Zn2SiO4 with an amorphous structure, reaction Si-O + NH3 → Si-NH2 + H-O of one molecule with one Si-O bond, at one 1.65 Å bond selected for low product energy, attacked Si coordinated by 4 O, leaving O by 1 Si and 2 Zn, its other bonds at 119° and 123° to the breaking bond by r2SCAN on r2SCAN+rVV10 geometries (remark: barely checked against measurements; a learned potential made the glass; other bonds change too; probably about 0.2 eV too low, to judge by coupled cluster on molecules; the search is unsure in glasses with a metal) => reaction barrier measured from the free molecule and the empty glass 1.94 eV
hydrogenated amorphous Si network (H12Si108) in which 10% of the atoms are H, reaction Si-H + H2S → Si-SH + H2 of one molecule with one Si-H bond, one 1.5-Å bond chosen because its product lies low, the Si under attack bonded to 1 H and 3 Si, the departing H to 1 Si by r2SCAN on r2SCAN+rVV10 geometries (remark: barely checked against measurements; a learned potential made the glass; some cells of the glass have a lower form; probably about 0.2 eV too low, to judge by coupled cluster on molecules) => reaction barrier measured from the free molecule and the empty glass 1.84 eV
GeS2 with an amorphous structure, reaction Ge-S + H2 → Ge-H + H-S of one molecule with one Ge-S bond, single 2.33 Å bond picked for low TS energy, attacked Ge 4-fold coordinated by S, leaving S 3-fold coordinated by Ge with its other bonds at 76° and 81° to this one by rev-vdW-DF2 on r2SCAN+rVV10 geometries (remark: barely checked against measurements; a learned potential made the glass; probably about 0.2 eV too low, to judge by coupled cluster on molecules; a higher saddle may lie on the way) => reaction barrier measured from the free molecule and the empty glass 0.61 eV, activation energy relative to the molecule's lowest-energy state next to the bond 0.66 eV
BSG (Si30B8O72, B:Si = 4:15), reaction B-O + H2 → B-H + H-O of one molecule with one B-O bond, attack on B in one BO3 unit, breaking a representative 1.36 Å bond to the O that bridges 1 B and 1 Si at 149° by r2SCAN on r2SCAN+rVV10 geometries (remark: barely checked against measurements; the glass is a bond-switching model; probably about 0.2 eV too low, to judge by coupled cluster on molecules) => reaction barrier measured from the free molecule and the empty glass 2.13 eV, activation energy relative to the molecule's lowest-energy state next to the bond 2.13 eV
Ge(100)-(2×1), with one OH and one H on each dimer, and every OH on the same side of the row, etch step (*Ge)2(*GeH)Ge(OH) + HCl(g) → (*Ge)(*GeH)GeCl(OH) + *GeH (HCl breaking the Ge-Ge back bond), at the Ge that starts bonded to O at 1.80, Ge at 2.44, Ge at 2.45 and Ge at 2.52 Å, whose 2.45 Å bond breaks, 1.28 nm² cell by RPBE//r2SCAN+rVV10 (remark: r2SCAN+rVV10 missed its lab check on barriers; a higher saddle may lie on the way; a lower path may exist; the saddle covers only a later part of the step) => transition-state energy minus the sum of the isolated reactant energies 2.00 eV
bare W(110), reaction Pt(MeCp)Me3 → Pt(MeCp)Me2* + Me* (dissociative adsorption), 1.13 nm² cell by r2SCAN+rVV10 (remark: this method missed its lab check on barriers; a barrierless path may exist; a higher saddle may lie on the way; crowded by its periodic images) => ΔE‡ measured from the infinitely separated reactants -4.32 eV, reverse barrier 1.56 eV
Si0.5Ge0.5(100)-(2×1), with one Cl on each dimer atom, etch step (*Si)GeCl3 + Cl(g) → *Si• + GeCl4(g) (Cl• breaking the last Ge-Si back bond, from the Ge side; once the site has reacted with 2 Cl2), at a site where one Ge atom starts bonded to Cl at 2.17, Cl at 2.18, Cl at 2.19, Si at 2.53 Å, 1.22 nm² cell by rev-vdW-DF2//r2SCAN+rVV10 (remark: r2SCAN+rVV10 missed its lab check on barriers; a lower path may exist; includes the strain of a crowded layer; one random arrangement of the alloy; semilocal DFT tends to lower or remove radicals' barriers; without the halogen atom's spin-orbit coupling) => relative energy of the transition state, with the separated reactants as zero -0.16 eV
hydrogenated amorphous silicon carbide (SiC:H) with 42% H (modelled as Si40C44H60), reaction Si-Si + H2S → Si-SH + H-Si of one molecule with one Si-Si bond, at one 2.21 Å bond picked for a low transition state, with the attacked Si bonded to 1 H, 2 C and 1 Si, and the leaving Si to 3 C and 1 Si at angles of 88°, 100° and 115° to the bond by r2SCAN+rVV10 (remark: barely checked against measurements; the glass is a bond-switching model; other bonds change too; probably about 0.2 eV too low, to judge by coupled cluster on molecules; the attacked bond doesn't fully break) => reaction barrier measured from the free molecule and the empty glass 1.13 eV, activation energy relative to the molecule's lowest-energy state next to the bond 1.08 eV
SiCO glass without hydrogen (carbon content 9 at.%, represented by Si42C10O64), reaction Si-O + CH3OH → Si-OCH3 + H-O of one molecule with one Si-O bond, single 1.67 Å bond picked for low TS energy, attacked Si 4-fold coordinated by O, leaving O 2-fold coordinated by Si, bond angle at that O 133° by r2SCAN on r2SCAN+rVV10 geometries (remark: barely checked against measurements; the glass is a bond-switching model; probably about 0.2 eV too low, to judge by coupled cluster on molecules) => reaction barrier measured from the free molecule and the empty glass -0.12 eV
hydrogenated amorphous silicon carbon nitride (SiCN:H) with 21 at.% H (model composition Si46N32C26H28), reaction Si-C + H2 → Si-H + H-C of one molecule with one Si-C bond, at one 2.09 Å Si–C linkage selected for a low-energy saddle point, target Si bonded to 2 N and 2 C, leaving C to 1 H and 3 Si, with Si–C–X angles of 101°, 111° and 129° by rev-vdW-DF2 on r2SCAN+rVV10 geometries (remark: barely checked against measurements; the glass is a bond-switching model; other bonds change too; this glass's gap and easiest reactions may be those of defects; probably about 0.2 eV too low, to judge by coupled cluster on molecules) => reaction barrier measured from the free molecule and the empty glass 1.68 eV, activation energy relative to the molecule's lowest-energy state next to the bond 0.89 eV
NH2-terminated α-cristobalite SiO2(101) at 4.9 NH2 nm⁻², etch step (*O)2SiF2 + HCl(g) → (*O)SiClF2 + *OH (HCl breaking the Si-O back bond; once the site has reacted with 1 HF), 1.63 nm² surface cell by r2SCAN+rVV10 (remark: this method missed its lab check on barriers; the surface is metastable, as it has a lower form) => transition-state energy minus the sum of the isolated reactant energies 0.92 eV, energy barrier for the reverse reaction, starting from an intermediate 0.64 eV
low-k organosilicate glass (SiCOH) with a 1:3 CH3:Si ratio (Si30C10O55H30 supercell), reaction Si-CH3 + CH3OH → Si-OCH3 + CH4 of one molecule with one Si-CH3 bond, at one 1.84 Å Si–C linkage selected for a low-energy saddle point, target Si bonded to 3 O and 1 C, leaving C to 3 H and 1 Si, with Si–C–X angles of 110°, 111° and 112° by rev-vdW-DF2 on r2SCAN+rVV10 geometries (remark: barely checked against measurements; the glass is a bond-switching model; probably about 0.2 eV too low, to judge by coupled cluster on molecules) => reaction barrier measured from the free molecule and the empty glass 1.28 eV, activation energy relative to the molecule's lowest-energy state next to the bond 1.77 eV
porous organosilica glass (SiCOH) with Me/Si = 2/3 (simulation cell: Si27C18O45H54), reaction Si-CH3 + HBr → Si-Br + CH4 of one molecule with one Si-CH3 bond, arithmetic mean across 3 typical bonds by r2SCAN on r2SCAN+rVV10 geometries (remark: barely checked against measurements; the glass is a bond-switching model; probably about 0.2 eV too low, to judge by coupled cluster on molecules) => reaction barrier measured from the free molecule and the empty glass 1.74 eV, activation energy relative to the molecule's lowest-energy state next to the bond 1.94 eV
H-terminated Si(111) with one H per top-layer Si atom, etch step (*Si)SiI3 + I(g) → *Si• + SiI4(g) (I• breaking the last Si-Si back bond; once the site has reacted with 2 HI), 1.15 nm² surface cell by RPBE//r2SCAN+rVV10 (remark: r2SCAN+rVV10 missed its lab check on barriers; its electronic state is in doubt; other bonds change too; semilocal DFT tends to lower or remove radicals' barriers; the path was followed in a higher electronic state; without the halogen atom's spin-orbit coupling) => relative energy of the transition state, with the separated reactants as zero 0.80 eV
hydroxylated wurtzite ZnO(0001), with 5.6 bridging OH per nm², reaction O-H* + InEt3 → O-InEt2* + C2H6 (first ligand exchange), 1.08 nm² cell by RPBE//r2SCAN+rVV10 (remark: r2SCAN+rVV10 missed its lab check on barriers; the polar slab has an unscreened field) => ΔE‡ measured from the infinitely separated reactants 0.69 eV, barrier of the reverse reaction, largest rise from a local minimum to a saddle point 1.37 eV
TiSi2O6 with an amorphous structure, reaction Si-O + H2O → Si-OH + H-O of one molecule with one Si-O bond, one reaction site chosen for a low transition state: 1.61 Å bond, attacked Si 4-fold coordinated by O, leaving O linked to 1 Si and 2 Ti, making angles of 111° and 138° with the bond by r2SCAN on r2SCAN+rVV10 geometries (remark: barely checked against measurements; a learned potential made the glass; other bonds change too; probably about 0.2 eV too low, to judge by coupled cluster on molecules; the search is unsure in glasses with a metal; the attacked bond doesn't fully break; counted from a lower form of the glass) => reaction barrier measured from the free molecule and the empty glass 0.04 eV